Computed values

- chalcopyrite CuInSe2, Na on the In site, 1 in 8: PBEsol energy of substitution 0.30 eV
- Sr2PdNi3Ge4 (space group C222), As on the Ge site (site 1 of 3), 1 in 12: PBEsol energy of substitution -0.32 eV
- D019 Ti3In (space group P63/mmc), Si substituting for In, 1 in 6: OFR2 energy of substitution -1.03 eV
- Mg3CdO4 (space group Cmmm), Ga on the Cd site, 1 in 4: r2SCAN energy of substitution 0.66 eV
- Ca2Ni4InSb3 (space group C222), Ba substituting for Ca, 1 in 6: PBEsol energy of substitution 0.16 eV
- Cs2PbTe2 (space group C2/c), P on the Te site, 1 in 12: r2SCAN energy of substitution 2.15 eV
- GeBi4Se7 (space group P-3m1), Sn substituting for Bi (site 2 of 2), 1 in 12: PET-OMat-S (machine-learned potential) (remark: doubtful: it includes the strain energy of another functional's geometry) energy of substitution 0.12 eV
- Rb2SnAs2 (space group Ibam), P substituting for As, 1 in 12: r2SCAN+D3(BJ)-ATM (remark: doubtful: it includes the strain energy of another functional's geometry) energy of substitution 0.17 eV
- L12 NbRu3 (space group Pm-3m), Ta on the Nb site, 1 in 8: AM05 (remark: doubtful: it includes the strain energy of another functional's geometry) energy of substitution -0.30 eV
- Hf3Ti2Ge3 (space group P63/mcm), Si on the Ge site, 1 in 12: PBEsol energy of substitution -0.18 eV
- 1T-TiSe2 (space group P-3m1), Ge on the Se site, 1 in 18: r2SCAN+rVV10 energy of substitution 3.00 eV
- WSnS2Te2 (space group P1), Se on the S site (site 1 of 4), 1 in 8: r2SCAN+D3(BJ) energy of substitution 0.39 eV
- tetradymite-type Sb2SeTe2, S on the Se site, 1 in 13: LDA (remark: doubtful: it includes the strain energy of another functional's geometry) energy of substitution -0.11 eV
- Ba2Zn4In3Sn (space group P-4m2), Li substituting for Zn (site 2 of 3), 1 in 16: PBEsol energy of substitution -0.13 eV
- SiS2 (space group P21/c), In substituting for Si, 1 in 12: HSE06+D3(BJ) (remark: doubtful: it includes the strain energy of another functional's geometry) energy of substitution 2.47 eV
- Ca2Pt3PdZn4 (space group P-4m2), Cd on the Zn site (site 2 of 3), 1 in 16: PBEsol energy of substitution 0.46 eV